mTASK predicts that Ca$_2$LaIn$_9$ (I4/mmm) (I4/mmm site ordering, fraction of unlike pairs = 67%) has a density of states within about 0.4 eV of the Fermi level of 0.448 states/eV per atom. PBEsol+SOC predicts that CrPd12 (Im-3) (remark: not the ground state) has a density of states within about 0.4 eV of the Fermi level of 1.442 states/eV per atom, a largest spin moment on one atom of 1.729 μB and a largest orbital moment on one atom, in size of 0.083 μB. DFT (PBEsol) gives Co2RuNiCu3 (Amm2) a density of states within about 0.4 eV of the Fermi level of 1.155 states/eV per atom, a spin polarisation near the Fermi level of -4.45 % and a largest spin moment on one atom of 1.435 μB. LDA (VWN) gives Bi$_5$SnS$_5$ (C2/m) a density of states within about 0.4 eV of the Fermi level of 0.406 states/eV per atom. HLE17 predicts that In$_2$B$_4$PSb$_5$ (P3m1) (+1.5% biaxial strain parallel to (0001), zero out-of-plane strain) has a density of states within about 0.4 eV of the Fermi level of 0.344 states/eV per atom. DFT (PBEsol) gives Ca$_3$FeRuO$_8$ (R3m) a density of states within about 0.4 eV of the Fermi level of 0.567 states/eV per atom, a spin polarisation near the Fermi level of 34.10 % and a largest spin moment on one atom of 2.391 μB. HSE06+D3(BJ) gives C$_{18}$H$_8$N$_4$Te$_2$ (C2/m) ((001) in-plane biaxial strain of -1%) a density of states within about 0.4 eV of the Fermi level of 0.064 states/eV per atom. optB88-vdW gives Pt$_2$SiSn (Fdd2) a density of states within about 0.4 eV of the Fermi level of 0.396 states/eV per atom.